DFT results

In experiments on SrTe (Fm-3m), the refractive index is 2.408 (at 589 nm).
Task: estimate the PBE+D3 result for rock-salt SrTe [Fm-3m].
Answer: ⟨ε<sub>∞</sub>⟩ 6.125, isotropically averaged refractive index n(λ → ∞) 2.475 and extraordinary minus ordinary refractive index 0.000

Task: estimate the EAM (force field) result for hcp Ag [P63/mmc] (-0.75% biaxial strain in the (11-20) plane).
Answer: energy relative to the unstrained structure 0.907 meV/atom and average in-plane stress (σ<sub>xx</sub> + σ<sub>yy</sub>)/2 (tensile > 0) -1.109 GPa

Q: What does PET-OMAD-S (machine-learned potential) give for ZrTiN2 [P3m1] (+0.5% biaxial strain in the (0001) plane)?
A: The volume is 10.6 Å3/atom.

Q: What does PBE give for Cs4RuPtF12 [P-3m1]?
A: The volume is 20.3 Å3/atom.

Task: estimate the PBEsol result for Ag<sub>5</sub>FBr<sub>4</sub> [I4/mmm, tetragonal] (at 3 gigapascals).
Answer: volume change -5.173 %

Q: What does PBE give for Mg3S2Te [P3m1]?
A: The heat of formation is -1.19 eV per atom.

Q: What does PBE+D3(BJ) give for NaLiCu<sub>2</sub>O<sub>4</sub> [P-1, triclinic]?
A: The electron band mass is 0.83 m0.

Q: What does r2SCAN give for an atomically thin sheet of SnSSe (uniaxial strain ε<sub>yy</sub> = +1.5%, y in-plane and ⊥ shortest lattice vector) (remark: doubtful)?
A: The electron affinity is 5.50 eV.

Q: What does Stillinger-Weber (force field) give for Cd<sub>2</sub>STe [P-4m2, tetragonal]?
A: The volume is 29.1 Å3/atom.

Task: estimate the TPSS result for ZrTiO4 [P21] (remark: doubtful).
Answer: directionally averaged hole effective mass (harmonic mean) 3.545 m0

Q: What does PBEsol give for MgZn<sub>3</sub>O<sub>4</sub> [R3m, rhombohedral]?
A: The lattice constant a is 3.229 Å, the c-axis lattice parameter is 31.49 Å, the density is 4.982 g/cm³, the nearest-neighbor distance averaged over all atoms is 1.971 Å, the minimum first-shell distance around Zn is 1.972 Å and the longest Zn bond length in the first coordination shell is 1.981 Å.

Task: estimate the PBE result for Nowotny–Juza lithium zinc phosphide.
Answer: lowest q = 0 optical phonon frequency ν<sub>opt</sub> (minus sign if imaginary) 225.6 cm^-1, ⟨ε<sub>∞</sub>⟩ 9.998, isotropically averaged refractive index n(λ → ∞) 3.162 and extraordinary minus ordinary refractive index 0.000